{"compound": "bare TiN(100)", "system": "reaction Ru(tmm)(CO)3 → Ru(tmm)(CO)2* + CO* (Ru(tmm)(CO)3 = tricarbonyl(trimethylenemethane)ruthenium) at a full inhibitor layer of pentanenitrile (bound by BuCN → C5H8N* + ½ H2; 2.8 per nm²), 1.78 nm² cell", "method": "rev-vdW-DF2//r2SCAN+rVV10", "remark": "not checked against measurements; from a constrained structure, not a true saddle", "transition-state energy (relative to the separated reactants) [eV]": 0.78, "shift of the transition-state energy by the inhibitor (inhibited less uninhibited surface, each at its best site) [eV]": 1.08}
{"compound": "W(110) (clean surface)", "system": "H2 adsorbed on a full inhibitor layer of 2,2,6,6-tetramethyl-3,5-heptanedione (enol) (bound by Hthd → C11H19O2* + ½ H2; 1.3 per nm²), slab cell with a surface area of 1.48 nm²", "method": "transition-state theory on rev-vdW-DF2//r2SCAN+rVV10", "remark": "r2SCAN+rVV10 missed its lab check on layers' densities and losses", "Arrhenius activation energy of molecular desorption (250 °C) [eV]": 0.01, "log10 of the rate constant of molecular desorption in s⁻¹ (150 °C)": 12.2, "log10 of the rate constant of molecular desorption in s⁻¹ (250 °C)": 12.3, "log10 of the rate constant of molecular desorption in s⁻¹ (350 °C)": 12.3, "log10 of the rate constant of molecular desorption in s⁻¹ (450 °C)": 12.2}
{"compound": "non-crystalline HfO₂ with an areal fluorine density of 6.7 atoms nm⁻²", "system": "reaction [C2H6N]* + MoCl5 → Cl* + [C2H6N]MoCl4 at a full inhibitor layer of (dimethylamino)trimethylsilane (bound by SiMe3(NMe2) + F* → C2H6N* + SiC3H9F; 2.5 per nm²), slab cell with a surface area of 1.19 nm²", "method": "rev-vdW-DF2//r2SCAN+rVV10", "remark": "not checked against measurements; an unconfirmed saddle; one patch of a glass that a learned potential made; the slab has a lower form", "transition-state energy (relative to the separated reactants) [eV]": 0.08, "activation barrier (from the adsorbed state) [eV]": 0.87}
{"compound": "hydroxylated α-cristobalite SiO₂(101) (4.9 single silanols/nm²)", "system": "reaction O-H* + MoCl5 → O-MoCl4* + HCl at a full inhibitor layer of (dimethylamino)trimethylsilane (bound by SiMe3(NMe2) + H* → SiC3H9* + C2H7N; 2.5 per nm²), less one molecule per cell,, 10 Pa gas pressure, 1.63 nm² cell", "method": "transition-state theory on HSE06-D3(BJ)//r2SCAN+rVV10", "remark": "not checked against measurements; an unconfirmed saddle; with estimated vibrations", "Arrhenius activation energy of the reaction from the adsorbed state (400 °C) [eV]": 0.49, "log10 of the rate constant of the reaction from the adsorbed state in s⁻¹ (400 °C)": 7.1, "log10 of the reverse rate constant in s⁻¹ (400 °C)": 10.2, "log10 of the reaction probability per collision (400 °C)": -3.7}
{"compound": "bare Cu(111)", "system": "reaction Ta(NtBu)(NMe2)3 → C10H26N4Ta* + H* (by C-H scission; Ta(NtBu)(NMe2)3 = (tert-butylimido)tris(dimethylamido)tantalum) at a full inhibitor layer of butanethiol (bound by BuSH → C4H9S* + ½ H2; 6.1 per nm²), less one molecule per cell,, 1.48 nm² cell", "method": "r2SCAN+rVV10", "remark": "a surface atom is drawn up, over an unknown barrier; an unconfirmed saddle; its electronic state is in doubt", "Bader charge of the reacting C atom at the transition state [e]": 0.53, "Bader charge of the reacting H atom at the transition state [e]": -0.34}
{"compound": "amorphous Si₃N₄ with surface densities of 4.3 NH₂ and 4.3 NH per nm²", "system": "reaction NH2* + HexSH → C6H13S* + NH3 (HexSH = hexanethiol), slab cell with a surface area of 1.16 nm²", "method": "HSE06-D3(BJ)//r2SCAN+rVV10", "remark": "not checked against measurements; its edge-sharing tetrahedra may be unusually reactive; one patch of a glass that a learned potential made; the slab has a lower form", "reaction energy (from the separated reactants to the adsorbed products) [eV]": -1.12, "desorption energy of the gaseous product [eV]": 0.56}
{"compound": "Cu₂O(100) with a bridging OH density of 5.6 nm⁻², as a model of the native oxide on Cu", "system": "reaction HfCl4 → HfCl3* + Cl* at a full inhibitor layer of bis(dimethylamino)dimethylsilane (bound by SiMe2(NMe2)2 + H* → SiC4H12N* + C2H7N; 1.4 per nm²), less one molecule per cell,, slab cell with a surface area of 1.43 nm²", "method": "r2SCAN+rVV10", "remark": "not checked against measurements; in the adsorbed product the ligand only bridges to the surface", "reaction energy (from the separated reactants to the adsorbed products) [eV]": -1.89}
{"compound": "Ru(0001) (clean surface)", "system": "reaction C2H5S* + H2 → C2H6S + H* at a full inhibitor layer of diethyl sulfide (bound by Et2S → C2H5S* + C2H5*; 2.5 per nm²), slab cell with a surface area of 1.57 nm²", "method": "r2SCAN+rVV10", "remark": "the reference surface relaxed to a lower form", "H-S distance at the transition state (a bond that the reaction forms) [Å]": 1.46, "H-H distance at the transition state (a bond that the reaction breaks) [Å]": 1.26, "S-Ru distance at the transition state (a bond that the reaction breaks, shortest of 3) [Å]": 2.30, "S-Ru distance at the transition state (a bond that the reaction breaks, longest of 3) [Å]": 3.09, "lower bound on the transition state's imaginary frequency [cm-1]": 883, "zero-point correction to the transition-state energy (relative to the separated reactants) [eV]": 0.05}
{"compound": "hydroxylated (0001) surface of hexagonal La₂O₃ with 10.0 OH groups per nm²", "system": "reaction O-H* + Ru(EtCp)2 → O-Ru(EtCp)* + EtCpH (Ru(EtCp)2 = bis(ethylcyclopentadienyl)ruthenium), slab cell with a surface area of 1.20 nm²", "method": "optB88-vdW//r2SCAN+rVV10", "remark": "not checked against measurements; the slab has a lower form; the surface has many forms, and lower ones may exist", "reaction energy (from the separated reactants to the adsorbed products) [eV]": 0.62, "reaction energy (from the separated reactants to the separated products) [eV]": 1.41, "desorption energy of the gaseous product [eV]": 0.79}
{"compound": "Co(0001) (clean surface)", "system": "H2O adsorbed on a full inhibitor layer of ethanol (bound by EtOH → C2H5O* + ½ H2; 5.4 per nm²), 10 Pa gas pressure, 1.47 nm² cell", "method": "transition-state theory on r2SCAN+rVV10", "remark": "this method missed its lab check on layers' densities and losses; includes a rearrangement of the surface", "log10 of the equilibrium fractional coverage by the intact molecule, ignoring reactions (250 °C)": -12.7}
{"compound": "amorphous Al2O3 with 7.2 OH per nm²", "system": "MoO2Cl2 adsorbed on a full inhibitor layer of butylsilane (bound by SiH3(nBu) + H* → SiC4H11* + H2; 2.7 per nm²), less one molecule per cell,, 1.11 nm² cell", "method": "transition-state theory on optB88-vdW//r2SCAN+rVV10", "remark": "not checked against measurements; one patch of a glass that a learned potential made; the slab has a lower form; with estimated vibrations", "Arrhenius activation energy of molecular desorption (400 °C) [eV]": 0.72, "log10 of the rate constant of molecular desorption in s⁻¹ (250 °C)": 11.3, "log10 of the rate constant of molecular desorption in s⁻¹ (400 °C)": 12.8}
{"compound": "(0001) surface of wurtzite CoO bearing 5.7 bridging OH groups per square nanometre, representing cobalt native oxide", "system": "reaction O-H* + RuCpEt(CO)2 → O-Ru(C5H5)(CO)2* + C2H6 (RuCpEt(CO)2 = dicarbonyl(cyclopentadienyl)(ethyl)ruthenium), slab cell with a surface area of 1.40 nm²", "method": "HSE06-D3(BJ)//r2SCAN+rVV10", "remark": "not checked against measurements", "reaction energy (from the separated reactants to the adsorbed products) [eV]": -0.36, "reaction energy (from the separated reactants to the separated products) [eV]": 0.06, "desorption energy of the gaseous product [eV]": 0.42}
{"compound": "Si₀.₅Ge₀.₅(100) surface with each dimer's Si bearing OH and its Ge bearing H, on alternate sides of the dimer row", "system": "reaction Ru(EtCp)2 → Ru(EtCp)* + EtCp* (with further changes of bonds, opening one of the surface's Si-Ge bonds; Ru(EtCp)2 = bis(ethylcyclopentadienyl)ruthenium), slab cell with a surface area of 1.22 nm²", "method": "r2SCAN+rVV10", "remark": "one random arrangement of the alloy", "lower bound on the transition state's imaginary frequency [cm-1]": 95}
{"compound": "Si(100)-(2×1), with one NH2 and one H on each dimer, and every NH2 on the same side of the row", "system": "reaction Si-H* + Ru(tmm)(CO)3 → Si-Ru(CO)3(tmm·H)* (Ru(tmm)(CO)3 = tricarbonyl(trimethylenemethane)ruthenium) at a full inhibitor layer of butanethiol (bound by BuSH + NH2* → C4H9S* + NH3; 3.4 per nm²), less one molecule per cell,, 1.18 nm² cell, gas at 10 Pa", "method": "transition-state theory on HSE06-D3(BJ)//r2SCAN+rVV10", "remark": "not checked against measurements; its electronic state is in doubt; with estimated vibrations", "Arrhenius activation energy of the reaction from the adsorbed state (250 °C) [eV]": 1.63, "log10 of the rate constant of the reaction from the adsorbed state in s⁻¹ (250 °C)": -3.3, "log10 of the reverse rate constant in s⁻¹ (250 °C)": -0.2, "log10 of the forward rate per site in s⁻¹, ignoring the reverse reaction (250 °C)": -12.1}
{"compound": "Mo(110) (clean surface)", "system": "reaction [C6H12BO2]* + MoCl5 → Cl* + [C6H12BO2]MoCl4* at a full inhibitor layer of pinacolborane (bound by HBpin → BC6H12O2* + ½ H2; 2.6 per nm²), slab cell with a surface area of 1.54 nm²", "method": "r2SCAN+rVV10", "remark": "not checked against measurements; the top is only an upper limit; the top may be a constrained point on the way into the layer", "transition-state energy (relative to the separated reactants) [eV]": -1.42}
{"compound": "amorphous MoO3 with 4.1 OH per nm² (a model of molybdenum's native oxide), carrying the product of O-H* + MoO2(acac)2 → O-MoO2(acac)* + Hacac", "system": "reaction MoO2(acac)* + H2 → (MoO2(acac)·H2)* (with its H-H bond parted), 1.46 nm² cell, gas at 10 Pa", "method": "transition-state theory on rev-vdW-DF2//r2SCAN+rVV10", "remark": "not checked against measurements; from a constrained structure, not a true saddle; one patch of a glass that a learned potential made; the precursor's own reaction is doubtful; with estimated vibrations", "log10 of the net rate per site in s⁻¹, ignoring competing reactions (150 °C)": -16.7, "log10 of the net rate per site in s⁻¹, ignoring competing reactions (250 °C)": -12.7, "log10 of the net rate per site in s⁻¹, ignoring competing reactions (350 °C)": -10.5, "log10 of the net rate per site in s⁻¹, ignoring competing reactions (450 °C)": -10.3}
{"compound": "disordered RuO2 layer on Ru(0001), with 3.8 OH per nm² (a model of ruthenium's native oxide)", "system": "reaction RuCpEt(CO)2 → RuC7H5O2* + C2H5* (RuCpEt(CO)2 = dicarbonyl(cyclopentadienyl)(ethyl)ruthenium), 1.57 nm² cell, gas at 10 Pa", "method": "transition-state theory on r2SCAN+rVV10", "remark": "this method missed its lab check on sticking probabilities; one patch of a glass that a learned potential made", "Arrhenius activation energy of the reaction from the adsorbed state (250 °C) [eV]": 1.40, "log10 of the prefactor of the reaction from the adsorbed state in s⁻¹ (250 °C)": 14.4, "log10 of the rate constant of the reaction from the adsorbed state in s⁻¹ (250 °C)": 0.9, "log10 of the reverse rate constant in s⁻¹ (250 °C)": -5.5, "log10 of the reaction probability per collision (250 °C)": -7.4}